According to r2SCAN+rVV10, C<sub>11</sub>H<sub>9</sub>CeN<sub>2</sub>O<sub>7</sub> (P-1, no. 2) has an average volume per atom of 10.5 Å^3/atom. According to r²SCAN, Mg<sub>2</sub>InGa<sub>4</sub> (P1, no. 1) has an unscreened plasma frequency of 4.51 eV, an rms band velocity at the Fermi level of 7.41 ×10⁵ m/s, a bulk resistivity × electron mean free path of 19.0 ×10⁻¹⁶ Ω m², a minimum plasma energy ħω_p of 3.72 eV, a largest principal plasma frequency of 4.89 eV and a product of bulk resistivity and mean free path (ρ<sub>0λ</sub>) along the optimal axis of 16.4 ×10⁻¹⁶ Ω m².